ordered Ba$_{0.5}$Sr$_{0.5}$Te [P4/mmm], +2% [001] uniaxial strain
functional: DFT (LDA)
theoretical bandgap: 1.56 eV